First-principles data

Within rev-vdW-DF2, SiH2CH3 on the Si-terminated (111) facet of TiSi2 (C54 structure) after preadsorption of 3.7 N(CH3)2 per nm² (slab area 1.36 × 10⁻¹⁴ cm² per cell) (remark: this method missed its lab check on clean surfaces) is found to have a formation energy (against CH4(g), SiH4(g) and H2(g)) of 0.19 eV and a change in adsorption energy from the clean surface (positive if weaker) of 0.48 eV.